DFT results

Task: estimate the r2SCAN+rVV10 result for a short-circuited metal-insulator-metal stack (metal: Rh(110), insulator: wurtzite AlN(0001)) (8 cation planes thick, fcc Rh strained to fit the film, abrupt single-domain model, at the interface that the polarization points away from) (remark: not checked against measurements).
Answer: areal density of N(film)–Rh(electrode) contacts 12.0 per nm², shortest N(film)–Rh(electrode) distance 2.03 Å, average N(film)–Rh(electrode) contact distance 2.14 Å, areal density of Al(film)–Rh(electrode) contacts 19.2 per nm², shortest Al(film)–Rh(electrode) distance 2.60 Å and average Al(film)–Rh(electrode) contact distance 2.94 Å